Crystal, Symmetry, Case, lab value, Method, Remark, Result
ordered InTe0.5Se0.25S0.25, Pm, "freestanding sheet, 1 layer thick", -, LDA, -, m_h* (harmonic average over directions) 0.245 mₑ
Sc4InN5, Immm, -, -, r2SCAN, -, m_h* (harmonic average over directions) 0.481 mₑ
ordered AlTa0.25Nb0.75O4, Immm, -, -, r2SCAN, -, m_h* (harmonic average over directions) 1.633 mₑ; alloy formation enthalpy from the Cmmm parent compounds AlNbO4 and AlTaO4 0.031 meV atom⁻¹
ordered Hf0.25Zr0.75O2, P1, -, -, PBEsol, doubtful, m_h* (harmonic average over directions) 2.646 mₑ
ordered In0.5Ga0.5BiO3, R3, -, -, rSCAN, -, m_h* (harmonic average over directions) 2.801 mₑ
ordered PbS0.25Se0.5Te0.25, C2/m, -, -, PBE, doubtful, m_h* (harmonic average over directions) 0.117 mₑ
ordered InGa0.5Al0.5O3, Cm, -, -, r2SCAN, doubtful, m_h* (harmonic average over directions) 3.550 mₑ
ordered Y2Sc0.5In0.5N3, Cm, -, -, LDA, -, m_h* (harmonic average over directions) 0.559 mₑ
Cd2Zn4S3Te2Se, Cm, -, -, PBE, doubtful: the gap is so narrow that the bands may be inverted, m_h* (harmonic average over directions) 0.184 mₑ
ordered Sn0.5Si0.5O2, C2221, -, -, PBE, doubtful, m_h* (harmonic average over directions) 3.939 mₑ
ordered BaZr0.5Hf0.5O3, P4/mmm, -, -, r2SCAN, doubtful, m_h* (harmonic average over directions) 1.279 mₑ
Cs6TeSF2, Fm-3m, -, -, PBE, -, m_h* (harmonic average over directions) 1.059 mₑ; shear modulus (VRH average) 8.64 GPa; Hill-averaged Young's modulus 21.95 GPa; maximum phonon frequency at Γ (simulation cell) 200.7 cm-1
Cd3SSeTe, Imm2, -, -, PBE+D3(BJ)+SOC, doubtful: the gap is so narrow that the bands may be inverted, m_h* (harmonic average over directions) 0.084 mₑ
InTe, P63/mmc, -, "InTe (tetragonal, I4/mcm): hole mass = 0.26 m_e", PBE+D3, -, m_h* (harmonic average over directions) 0.119 mₑ
Mg6SeSTe4, Cm, -, -, LAK, -, m_h* (harmonic average over directions) 0.377 mₑ
WSSe, P-3m1, "freestanding sheet, thickness of 2 layers", -, r2SCAN, -, m_h* (harmonic average over directions) 0.695 mₑ
PbAs2Se2Te2, R-3m, "freestanding sheet, 1 layer thick", -, LDA, -, m_h* (harmonic average over directions) 0.204 mₑ
ordered In0.25Ga0.25Al0.5As0.5Sb0.5, Fmm2, -, -, PBEsol, doubtful: the gap is so narrow that the bands may be inverted, m_h* (harmonic average over directions) 0.080 mₑ
CdI2-type SnSe2, -, "freestanding sheet, 1 layer thick", -, PBE+D3(BJ), -, m_h* (harmonic average over directions) 0.375 mₑ
MoTe4Br, P-1, "freestanding sheet, thickness of 2 layers", -, r2SCAN, doubtful, m_h* (harmonic average over directions) 0.921 mₑ
Bi4PO4Cl, C2/m, -, -, PBEsol, doubtful: the gap is so narrow that the bands may be inverted, m_h* (harmonic average over directions) 0.359 mₑ
GeTiO3, R-3, "sheet, 2 layers", -, rev-vdW-DF2, -, m_h* (harmonic average over directions) 0.746 mₑ
TiGe2O6, C2, -, -, r2SCAN, doubtful, m_h* (harmonic average over directions) 4.044 mₑ
ordered TiSn0.5Ge0.5O4, P-1, -, -, PBE, -, m_h* (harmonic average over directions) 1.935 mₑ